{"compound": "SbVC2", "space_group": "R3m", "system": "neutral C vacancy (4-fold site), 28-atom cell, from the pure elements", "method": "MACE-MPA-0 (machine-learned potential)", "remark": "doubtful: it relaxed to a cell whose proportions differ from the given one's by over 8%", "formation energy [eV]": -1.73}
{"compound": "Sc3AlIn2N6", "space_group": "Cm", "method": "PBEsol", "mean distance from In to its 6 nearest neighbours [Å]": 2.269, "mean distance from Al to its 6 nearest neighbours [Å]": 2.160}
{"compound": "NiAs-type MgTe", "space_group": "P63/mmc", "system": "(10-10) surface, 7.2 Å film", "method": "PBEsol", "surface energy [J/m2]": 0.47}
{"compound": "ordered Cd0.25Zn0.75S0.5Se0.5", "space_group": "Cm, monoclinic", "system": "neutral selenium self-interstitial (Se_i), +2.4% biaxial epitaxial strain on (11-20) (ordered-phase indexing), 32-atom simulation cell, elemental phases as reference", "method": "PBEsol", "formation energy [eV]": 1.69}
{"compound": "Sn3Se2S4", "space_group": "P-1, triclinic", "system": "sheet, layer number N = 1", "method": "HSE06@PBE", "electron affinity [eV]": 4.94}
{"compound": "NiAl (nickel monoaluminide)", "space_group": "P2_13, cubic", "method": "PBE", "density of states within about 0.2 eV of the Fermi level [states/eV per atom]": 0.312}
{"compound": "ordered In0.5Ga0.25Al0.25N", "space_group": "I-4, tetragonal", "system": "neutral aluminum-on-indium antisite defect (AlIn) (site 2 of 2), 32-site supercell, all Δμ = 0 relative to the elemental phases", "method": "SevenNet-0 (machine-learned potential)", "formation energy [eV]": -2.58}
{"compound": "Li3In", "space_group": "I4/mmm, tetragonal", "system": "(100) surface plane, 6.3 Å thick layer", "method": "r2SCAN", "density of states within about 0.2 eV of the Fermi level [states/eV per atom]": 0.423}